Simulation summary

Crystal, Case, Functional, Remark, Thermodynamic threshold energy at 0 K [eV]
dissociative attachment process e + BCl2 → Cl⁻ + BCl in the gas phase, -, CCSD(T)//ωB97X-D3(BJ), not checked against measurements, -0.23
gas-phase negative ion formation via e⁻ + SnFCl2 → SnFCl⁻ + Cl, -, B2GP-PLYP-D3(BJ)//ωB97X-D3(BJ), not checked against measurements, 0.30
gas-phase negative ion formation via e⁻ + SiHCl2I → SiHClI⁻ + Cl, -, ωB97M-V//ωB97X-D3(BJ), not checked against measurements, 1.98
gas-phase dissociative ionization e⁻ + GaMeBr → GaMe + Br⁺ + 2 e⁻, -, r²SCAN-D4//ωB97X-D3(BJ), not checked against measurements, 14.46
polar dissociation of an isolated GaH3(NH3) molecule to GaH3⁻ and NH3⁺ by electron impact, -, CCSD(T)//ωB97X-D3(BJ), not checked against measurements, 10.67
gas-phase dissociative ionization e⁻ + Si(OMe)3(StBu) → Si(OMe)2(StBu) + OCH3⁺ (rearranged) + 2 e⁻, -, ωB97M-V//ωB97X-D3(BJ), not checked against measurements, 12.39
gas-phase dissociative ionization e⁻ + CuH(hfac) → Cu(hfac)⁺ + H + 2 e⁻, hfac: hexafluoroacetylacetonato, B2GP-PLYP-D3(BJ)//ωB97X-D3(BJ), not checked against measurements, 10.64
gas-phase dissociative electron attachment e⁻ + InH(NMe3) → InH⁻ + NMe3, -, B2GP-PLYP-D3(BJ)//ωB97X-D3(BJ), not checked against measurements, 0.36
gas-phase EI fragmentation pathway BClBr2 + e⁻ → BClBr + Br⁺ + 2e⁻, -, ωB97M-V//ωB97X-D3(BJ), not checked against measurements, 15.97
gas-phase dissociative electron attachment e⁻ + nBu → C2H5⁻ + C2H4, parent molecule: butyl radical, PBE0-D3(BJ)//ωB97X-D3(BJ), not checked against measurements, 1.47
gas-phase dissociative electron attachment e⁻ + HfBr(NMe2) → HfBr⁻ + NMe2, -, r²SCAN-D4//ωB97X-D3(BJ), not checked against measurements; the spin-orbit correction may lower a closed shell slightly too much, 3.31
Mo⁻ + I channel of DEA to gaseous MoI, -, CCSD(T)//ωB97X-D3(BJ), "not checked against measurements; includes a large, rough spin-orbit shift", 1.83